First-principles data

Task: estimate the optB88-vdW result for Ag4Sn (C2/m) (remark: doubtful: it includes the strain energy of another functional's geometry).
Answer: formation energy 0.07 eV per atom

Task: estimate the MACE-MPA-0 (machine-learned potential) result for Mg₂GeO₄ (#74).
Answer: formation energy -2.48 eV per atom

Task: estimate the MACE-MPA-0 (machine-learned potential) result for NaBaAgHfS₄ (#112).
Answer: volume 26.6 Å³ per atom

Q: What does DFT-PBEsol give for Ag₂ZnGeSe₃Te (#8)?
A: The formation energy is -0.21 eV per atom.